First-principles data

According to PBEsol, VPtSi (space group F-43m) has an average DOS within approximately ±0.2 eV of the Fermi level of 0.792 states/eV per atom, a ⟨v$_{F}$⟩ of 1.698 10⁵ m/s, a spin polarization ratio near the Fermi energy of 94.58 %, a G$_{VRH}$ of 51.44 GPa, a VRH-averaged elastic modulus E of 141.4 GPa and an elastic constant C$_{11}$ of 228.7 GPa.
According to r²SCAN, orthorhombic TiVCo$_{2}$ (space group Pmm2) has an average DOS within approximately ±0.2 eV of the Fermi level of 1.148 states/eV per atom and a ⟨v$_{F}$⟩ of 2.373 10⁵ m/s.
According to revPBE, hexagonal WHfS$_{2}$Te$_{2}$ (space group P-6m2) ((0001) biaxial strain, ε$_{∥}$ = -3%, ε$_{⊥}$ = 0) has an average DOS within approximately ±0.2 eV of the Fermi level of 0.568 states/eV per atom.
At the LDA level, tetragonal YTi$_{2}$Ga$_{2}$Sb (space group P4mm) (P = 2 GPa) shows an average DOS within approximately ±0.2 eV of the Fermi level of 0.705 states/eV per atom.
According to PBE, trigonal TaWS$_{2}$Se$_{2}$ (space group P3m1) has an average DOS within approximately ±0.2 eV of the Fermi level of 0.430 states/eV per atom.
At the r²SCAN level, ZnCu2WO4 (space group P4/mmm) shows an average DOS within approximately ±0.2 eV of the Fermi level of 0.493 states/eV per atom.
At the rev-vdW-DF2 level, trigonal Ge$_{3}$C (space group P3m1) ([11-20]–[1-100] shear strain: +2.25%) shows an average DOS within approximately ±0.2 eV of the Fermi level of 0.120 states/eV per atom, a total energy per atom referenced to zero strain of 1.420 meV/atom and a τ$_{shear}$ of 1.120 GPa.
According to r²SCAN+rVV10, B2 NiAl (space group Pm-3m) (+2% uniaxial strain along [110], other dimensions held) has an average DOS within approximately ±0.2 eV of the Fermi level of 0.421 states/eV per atom and a ⟨v$_{F}$⟩ of 7.009 10⁵ m/s.